DFT results

Task: estimate the PBEsol result for AgLi5Te3 (P-62m).
Answer: volume 24.8 Å³/atom